When CaNb4Se8 (C2/m, #12) is calculated with DFT-r2SCAN, the minimum niobium–selenium bond distance d_min is 2.55 angstrom and the minimum calcium–selenium bond distance d_min is 2.87 angstrom.

When Sr3Sc2O5Cl2 (I4/mmm, #139) is calculated with DFT-r2SCAN, the minimum scandium–oxygen bond distance d_min is 1.97 angstrom, the minimum strontium–oxygen bond distance d_min is 2.55 angstrom and the minimum scandium–chlorine bond distance d_min is 2.88 angstrom.

We ran DFT-r2SCAN on SrIrF6 (P-1, #2) and found that its minimum iridium–fluorine bond distance d_min is 1.92 angstrom and its minimum strontium–fluorine bond distance d_min is 2.64 angstrom.

We ran r2SCAN+rVV10 on AuAsAt (P-1, #2) and found that its As–As nearest-neighbor distance is 2.44 angstrom, its minimum gold–arsenic bond distance d_min is 2.48 angstrom and its minimum gold–astatine bond distance d_min is 2.82 angstrom.

When NiCu3 (R-3m, #166) is calculated with DFT-r2SCAN, the minimum nickel–copper bond distance d_min is 2.49 angstrom and the Cu–Cu nearest-neighbor distance is 2.50 angstrom.

We ran DFT-r2SCAN on HgZnGeS4 (I-4, #82) and found that its minimum germanium–sulfur bond distance d_min is 2.24 angstrom, its minimum zinc–sulfur bond distance d_min is 2.36 angstrom and its minimum mercury–sulfur bond distance d_min is 2.55 angstrom.

We ran DFT-r2SCAN on Tb6Co2Ga (Immm) and found that its Co–Co nearest-neighbor distance is 2.20 angstrom, its minimum terbium–cobalt bond distance d_min is 2.71 angstrom and its minimum terbium–gallium bond distance d_min is 3.01 angstrom.

We ran r2SCAN+rVV10 on In3HfI7 (Cm, #8) and found that its minimum hafnium–iodine bond distance d_min is 2.83 angstrom and its minimum indium–iodine bond distance d_min is 3.10 angstrom.

When Ca3Ga3Si2 (Cmcm, #63) is calculated with DFT-r2SCAN, the Ga–Ga nearest-neighbor distance is 2.37 angstrom, the minimum gallium–silicon bond distance d_min is 2.41 angstrom, the minimum calcium–gallium bond distance d_min is 3.05 angstrom and the minimum calcium–silicon bond distance d_min is 3.08 angstrom.

We ran DFT-r2SCAN on KTl2F7 (Cmmm, #65) and found that its minimum thallium–fluorine bond distance d_min is 2.17 angstrom and its minimum potassium–fluorine bond distance d_min is 2.96 angstrom.

We ran DFT-r2SCAN on NiPdZn4 (C2/m) and found that its minimum nickel–zinc bond distance d_min is 2.57 angstrom, its Zn–Zn nearest-neighbor distance is 2.59 angstrom and its minimum palladium–zinc bond distance d_min is 2.63 angstrom.

When Pt7Al (Fm-3m, #225) is calculated with DFT-r2SCAN, the minimum platinum–aluminum bond distance d_min is 2.77 angstrom and the Pt–Pt nearest-neighbor distance is 2.77 angstrom.

We ran DFT-r2SCAN on SrLaAgIn (F-43m, #216) and found that its minimum lanthanum–silver bond distance d_min is 3.41 angstrom, its minimum strontium–silver bond distance d_min is 3.41 angstrom and its minimum strontium–indium bond distance d_min is 3.41 angstrom.

We ran DFT-r2SCAN on Zr2Rh2Zn (Immm, #71) and found that its minimum rhodium–zinc bond distance d_min is 2.57 angstrom and its minimum zirconium–rhodium bond distance d_min is 2.68 angstrom.

When NaCeSnCl6 (P-31c, #163) is calculated with r2SCAN+U, the minimum cerium–chlorine bond distance d_min is 2.77 angstrom, the minimum sodium–chlorine bond distance d_min is 2.79 angstrom and the minimum tin–chlorine bond distance d_min is 2.86 angstrom.

We ran DFT-r2SCAN on Ca3Pt8Ag (R3m, #160) and found that its Pt–Pt nearest-neighbor distance is 2.68 angstrom, its minimum calcium–platinum bond distance d_min is 3.05 angstrom and its minimum platinum–silver bond distance d_min is 3.09 angstrom.

We ran DFT-r2SCAN on CrFeRh (I4mm, #107) and found that its minimum chromium–iron bond distance d_min is 2.52 angstrom and its minimum iron–rhodium bond distance d_min is 2.60 angstrom.

When nickel formate dihydrate (P21/c, #14) is calculated with r2SCAN+U+rVV10, the minimum hydrogen–oxygen bond distance d_min is 0.98 angstrom, the minimum hydrogen–carbon bond distance d_min is 1.10 angstrom, the minimum carbon–oxygen bond distance d_min is 1.26 angstrom and the minimum nickel–oxygen bond distance d_min is 2.02 angstrom.

When CaAu8Ga4 (I4/mmm, #139) is calculated with DFT-r2SCAN, the minimum gold–gallium bond distance d_min is 2.69 angstrom and the minimum calcium–gold bond distance d_min is 2.99 angstrom.

We ran DFT-r2SCAN on Hf4RhZn3 (P4/mmm, #123) and found that its minimum hafnium–rhodium bond distance d_min is 2.81 angstrom and its minimum hafnium–zinc bond distance d_min is 2.84 angstrom.

We ran DFT-r2SCAN on CsCd2F6 (P-31m) and found that its minimum cadmium–fluorine bond distance d_min is 2.18 angstrom and its minimum cesium–fluorine bond distance d_min is 3.03 angstrom.

When In2GaAlS6 (C2/c) is calculated with DFT-r2SCAN, the minimum aluminum–sulfur bond distance d_min is 2.26 angstrom, the minimum gallium–sulfur bond distance d_min is 2.27 angstrom and the minimum indium–sulfur bond distance d_min is 2.57 angstrom.

We ran DFT-r2SCAN on ScTi2Al (Cmcm, #63) and found that its minimum titanium–aluminum bond distance d_min is 2.81 angstrom, its Ti–Ti nearest-neighbor distance is 2.84 angstrom and its minimum scandium–aluminum bond distance d_min is 2.95 angstrom.

We ran DFT-r2SCAN on PdRhTe (Pnma) and found that its minimum rhodium–tellurium bond distance d_min is 2.56 angstrom and its minimum palladium–tellurium bond distance d_min is 2.64 angstrom.